At the ωB97M-V/SMD//B3LYP-D4 level, the second transition state for In–O bond cleavage in the In2O3 cluster model In(OH)F(H2O)-OIn(OH)2(H2O) by HF and H3O⁺ in aqueous solution (3 further explicit waters, etchant at 1 mol/L, its parts already together, a path on which the metal first binds the new group; at this point: In-O breaks) shows a Wiberg index of the scissile In–O bond to the leaving group of 0.07, an IAO charge on the central In atom of 1.68 e and an intrinsic atomic orbital (IAO) charge of the departing oxygen of -0.90 e. According to ωB97M-V/SMD//B3LYP-D4, the intermediate in the aqueous cleavage of the In-O bond of In(OH)2(H2O)-OSn(OH)3 (a cluster model of an oxide of In, Ga, Zn or Sn, such as IGZO or ITO) by HF (3 further explicit waters, etchant at 1 mol/L, a path on which the metal first binds the new group; at this point: with the bond whole and a new group other than water on the metal) has a Wiberg index of the scissile In–O bond to the leaving group of 0.34, an IAO charge on the central In atom of 1.61 e, an intrinsic atomic orbital (IAO) charge of the departing oxygen of -0.87 e and an In–F Wiberg index for the newly created bond of 0.42. At the ωB97M-V/SMD//B3LYP-D4 level, the first transition state in the aqueous cleavage of the In-O bond of In(OH)2(H2O)-OSn(OH)3 (a cluster model of an oxide of In, Ga, Zn or Sn, such as IGZO or ITO) by HF2⁻ (3 further explicit waters, etchant at 1 mol/L, a path on which the metal first binds the new group; at this point: In-F forms) shows a Wiberg index of the scissile In–O bond to the leaving group of 0.35, an IAO charge on the central In atom of 1.61 e, an intrinsic atomic orbital (IAO) charge of the departing oxygen of -0.88 e and a Wiberg bond index of the forming In–F bond of 0.11. At the ωB97M-V/SMD//B3LYP-D4 level, the second intermediate in the aqueous cleavage of the In-O bond of [In(OH)3-OSi(OH)3]⁻ (a cluster model of a silicate of In) by HF with H3O⁺ (3 further explicit waters, etchant at 1 mol/L, its parts already together, a path on which the metal first binds the new group; at this point: with the bond whole and a new group other than water on the metal) shows a Wiberg index of the scissile In–O bond to the leaving group of 0.22, an IAO charge on the central In atom of 1.60 e, an intrinsic atomic orbital (IAO) charge of the departing oxygen of -0.88 e and an In–F Wiberg index for the newly created bond of 0.43. At the ωB97M-V/SMD//B3LYP-D4 level, the intermediate in the aqueous cleavage of the In-O bond of In(OH)2(H2O)-OIn(OH)2(H2O) (a cluster model of In2O3) by HF with H3O⁺ (3 further explicit waters, etchant at 1 mol/L, its parts already together, a path on which the metal first binds the new group; at this point: with the bond whole and a new group other than water on the metal) shows a Wiberg index of the scissile In–O bond to the leaving group of 0.38, an IAO charge on the central In atom of 1.64 e, an intrinsic atomic orbital (IAO) charge of the departing oxygen of -0.90 e and an In–F Wiberg index for the newly created bond of 0.46. At the ωB97M-V/SMD//B3LYP-D4 level, the first transition state in the aqueous cleavage of the In-O bond of In(OH)2(H2O)-OGa(OH)2(H2O) (a cluster model of an oxide of In, Ga, Zn or Sn, such as IGZO or ITO) by F⁻ (3 further explicit waters, etchant at 1 mol/L, a path on which the metal first binds the new group; at this point: In-F forms) shows a Wiberg index of the scissile In–O bond to the leaving group of 0.35, an IAO charge on the central In atom of 1.58 e, an intrinsic atomic orbital (IAO) charge of the departing oxygen of -0.88 e and a Wiberg bond index of the forming In–F bond of 0.07. At the ωB97M-V/SMD//B3LYP-D4 level, the second transition state in the aqueous cleavage of the In-O bond of In(OH)2(H2O)-OGa(OH)2(H2O) (a cluster model of an oxide of In, Ga, Zn or Sn, such as IGZO or ITO) by H2O2 (keeping its O-O bond) (3 further explicit waters, etchant at 1 mol/L, a path on which the metal first binds the new group; at this point: 2 H transfers) shows a Wiberg index of the scissile In–O bond to the leaving group of 0.35, an IAO charge on the central In atom of 1.58 e and an intrinsic atomic orbital (IAO) charge of the departing oxygen of -0.87 e.